First-principles data

r2SCAN run on amorphous In-Ga oxide (In:Ga = 3:1), O atom (bonded to 3 Ga; 2.94 Å from the defect) at an O vacancy holding one H (charge +1; as H on metal; the missing O was bonded to 1 In and 2 Ga; nearest metals Ga at 2.1 Å, In at 2.3 Å, Ga at 2.7 Å, Ga at 3.3 Å and In at 3.5 Å) (remark: not checked against measurements; a learned potential made the glass; without the cell's charged background, about 0.2 eV higher per unit of positive charge; with the core hole its sign may differ) finished: O 1s XPS binding energy shift (initial-state approximation) referenced to the mean of all O sites in the defect-free film = 0.03 eV, initial-state oxygen 1s core-electron binding energy minus that of the same atom without the defect = -0.01 eV
scalar-relativistic LDA run on isolated Ne⁰–Fe⁰ atom pair, lowest electronic state found, head-on collision, by centre-of-mass energy (remark: not checked against measurements) finished: closest-approach distance at 1000 eV = 0.4033 angstrom, closest-approach distance at 3000 eV = 0.2572 angstrom
ωB97X-D3(BJ) run on gaseous Co(CO)3(NO), name: tricarbonyl(nitrosyl)cobalt finished: stockholder (Hirshfeld) charge on Co = 0.01 e, net Hirshfeld charge of each carbonyl (CO) ligand = 0.03 e, Hirshfeld charge on the nitrosyl ligand = -0.09 e
ωB97M(2)//PBE0-D3(BJ) run on the gas-phase reaction HfH4 + H2S → HfH3(SH) + H2 (remark: not checked against measurements; the reactants first form a complex; the barrier from the reactants' complex may be much higher) finished: ΔH‡ (298 K), one step, relative to separated reactants = -24.9 kJ/mol
ωB97M-V//ωB97X-D3(BJ) run on process SiF(OSiH3)(g) + e⁻ → Si(OSiH3)(g) + F⁺(g) + 2e⁻ (remark: not checked against measurements) finished: thermochemical threshold at 0 K = 24.05 eV
r2SCAN+rVV10//rev-vdW-DF2 run on dissociation of adsorbed MoO2Cl2 into adsorbed MoOCl2 and O on Cl-precovered Mo(110) (5.3 Cl atoms per nm²), 1.12 nm² cell (remark: the same calculation in rev-vdW-DF2 missed its lab check on clean surfaces' barriers; the layer rearranges into a higher form than its reference, and a lower one may exist) finished: apparent activation energy relative to the gas-phase reactant = -3.92 eV, coverage-induced shift of the transition-state energy from its clean-surface value, both relative to the gas phase = 1.29 eV
RPBE//rev-vdW-DF2 run on SiFI2* dissociation to SiFI* + I* on Si-terminated RhSi(011), a MnP-type structure indexed with b < a < c (remark: no saddle was found on the path) finished: Ea along the proposed path (from the adsorbed reactant) = 0.00 eV
one-shot HSE06 on r2SCAN+rVV10 orbitals and geometries run on freestanding (100)-oriented rutile SnO2 (P42/mnm) film 3 cation layers thick, bare (remark: not checked against measurements; a one-shot gap may be too wide; the k-mesh can miss a band edge) finished: χ (mean of both faces) = 5.94 eV, calculated energy gap (counting any surface states) = 3.08 eV
RPBE on rescaled r2SCAN geometries run on cobalt disilicide in Fm-3m, freestanding (100) thin film (t = 0.44 nm), 3 atomic layers, both faces Si-terminated, 300 K, current along [001] (remark: not checked against measurements) finished: G_ball/W = 7.54 G₀/nm, Sharvin conductance per unit cross section GSh/A = 1.30 ×10¹⁵ S/m², (G_bal/A)/(G_bal/A)_bulk = 1.65, relative conductivity σ/σ_bulk (constant-τ approximation, same τ for both) = 1.73
r2SCAN run on S at the coincidence interface of Ru(0001) with β-Si3N4(0001), one solute atom per 1.58 nm², matched at 25:3 surface cells, rotated by 30°, Si3N4 strained by 2.6% and 2.6% (remark: this method missed its lab check; an idealized interface, with no sites tried inside the Si3N4) finished: Rice-Wang embrittlement energy per solute atom, signed negative for embrittlers and positive for cohesion enhancers, solute ending up on the Ru fracture surface = -2.17 eV, ΔW_sep per unit area, solute staying with the Ru slab on separation = -0.22 J/m²
HSE06 on r2SCAN geometries run on amorphous InGaO_x (In/Ga = 1/5), In atom (neighbours O at 2.05, 2.06, 2.11, 2.19 and 2.27 Å; nearest metal Ga at 3.24 Å; 4.85 Å from the defect) at an O vacancy holding two H (charge +1; as H2; the missing O was bonded to 1 In and 2 Ga; nearest metals Ga at 1.9 Å, Ga at 2.2 Å, In at 2.4 Å, Ga at 3.3 Å and Ga at 3.6 Å) (remark: a learned potential made the glass; this form is never the stable one in HSE06) finished: s-orbital spin population in the atom's PAW sphere = 0.005 electrons, p component of the local spin magnetization in the PAW sphere = 0.002 electrons, nd↑ − nd↓ in the atom's PAW sphere = 0.000 electrons
HSE06//r2SCAN+rVV10 run on Si(111), H-capped at every top Si atom, with F in place of 7.8 H per nm², 1.15 nm² cell (remark: r2SCAN+rVV10 missed its lab check on level shifts) finished: ΔV_vac relative to the unmodified surface, referenced to the bulk-like potential in the slab interior = 2.04 eV
RPBE//rev-vdW-DF2 run on the reaction Al(C2H5)2I* → Al(C2H5)I* + C2H5* on Al-terminated θ-CuAl2(001) finished: forward barrier Ea,fwd, referenced to the adsorbed reactant = 0.45 eV, apparent activation energy relative to the gas-phase reactant = -0.10 eV
HSE06 on r2SCAN geometries run on amorphous In-Ga-Zn oxide (In:Ga:Zn = 2:1:1), Ga atom (bonded to 4 O; 2.73 Å from the defect) at an O vacancy holding one H (charge +1; as H on metal; the missing O was bonded to 1 In and 2 Ga; nearest metals Ga at 1.8 Å, In at 2.0 Å, Ga at 2.7 Å, Zn at 3.2 Å and In at 3.3 Å) (remark: such values missed their lab check; a learned potential made the glass) finished: ⁷¹Ga quadrupole coupling constant (C_Q) = -22.7 MHz
PBEsol run on baddeleyite-type hafnium dioxide, vacancy-assisted diffusion of substitutional Nb on Hf sites, path: the lowest for long-range travel along one line, charge -3 (remark: not checked against measurements) finished: activation barrier for hopping = 3.15 eV
CCSD(T)//ωB97X-D3(BJ) run on gaseous BF3(SMe2), name: (dimethyl sulfide)trifluoroboron (remark: not checked against measurements) finished: IE_v = 10.64 eV, adiabatic ionization potential (cation consists of loosely bound fragments) = 8.86 eV, adiabatic electron affinity (AEA) with the anion as a loose complex of fragments = 0.40 eV, vertical detachment energy of the anion (weakly bound fragments) = 4.10 eV